Simulation summary

We ran HSE06 on isolated zinc adatom on an unsupported 2H-MoS<sub>2</sub> monolayer (remark: not checked against measurements) and found that its binding energy of the free neutral atom to the sheet (positive if bound) is 0.03 eV.
We ran rev-vdW-DF2 on an adatom of Br on free-standing monolayer 2H-MoSe2 (remark: not checked against measurements) and found that its binding energy of the free neutral atom to the sheet (positive if bound) is 0.96 eV.
We ran r2SCAN+rVV10 on the in-layer W interstitial in free-standing WSi<sub>2</sub>N<sub>4</sub> monolayer (remark: the same atoms are lower as another defect; not checked against measurements) and found that its binding energy of the free neutral atom to the sheet (positive if bound) is -2.10 eV.